Computed values

single Cu adatom on α-cristobalite SiO2(101) with 4.9 Cl per nm², no reaction with the surface | PBEsol (remark: the same calculation in r2SCAN+rVV10 missed its lab check) | energy released on adsorbing a free atom from vacuum (positive if exothermic) 0.16 eV
a single Ag adatom on hydroxylated α-Al2O3(0001), with 15.3 bridging OH per nm², unreacted with the surface | rev-vdW-DF2 (remark: the same calculation in r2SCAN+rVV10 missed its lab check) | energy released on adsorbing a free atom from vacuum (positive if exothermic) 0.47 eV
individual Co adatom on the (2×1) reconstruction of Si(100) with all dimer atoms singly F-terminated, incl. any reaction with the surface | rev-vdW-DF2 (remark: the same calculation in r2SCAN+rVV10 missed its lab check; an atom lies within the surface; it reacts with the surface, and a lower structure may well be missing) | energy released on adsorbing a free atom from vacuum (positive if exothermic) 4.21 eV
lone Au ad-atom on Cu(111), no reaction with the surface | r²SCAN+rVV10 (remark: this method missed its lab check) | energy released on adsorbing a free atom from vacuum (positive if exothermic) 3.46 eV
a single In adatom on monolayer MoS2, unreacted with the surface | HSE06+D3(BJ)//r²SCAN+rVV10 (remark: the same calculation in r2SCAN+rVV10 missed its lab check; the program warned about an electronic state) | energy released on adsorbing a free atom from vacuum (positive if exothermic) 1.61 eV
a single Rh adatom on bare monoclinic HfO2(-111), unreacted with the surface | PBEsol (remark: the same calculation in r2SCAN+rVV10 missed its lab check; rests on an intact structure that is metastable against reacting with the surface) | energy released on adsorbing a free atom from vacuum (positive if exothermic) 3.24 eV
a single Mn adatom on bare TiN(111), ending in Ti, unreacted with the surface | PBEsol (remark: the same calculation in r2SCAN+rVV10 missed its lab check; the slab's magnetism may be an artefact) | energy released on adsorbing a free atom from vacuum (positive if exothermic) 3.46 eV
individual Ti adatom on the bare Ta-terminated (0001) face of θ-phase TaN, no reaction with the surface | RPBE (remark: the same calculation in r2SCAN+rVV10 missed its lab check) | energy released on adsorbing a free atom from vacuum (positive if exothermic) 4.86 eV